Simulation summary

| crystal | system | functional | remark | enthalpy of mixing from the two-dimensional end members WTe₂ and WSe₂ of the same structure type [meV per atom] |
|---|---|---|---|---|
| W₄TeSe₇ | sheet | DFT (PBE) | doubtful: it includes the strain energy of another functional's geometry | -2.873 |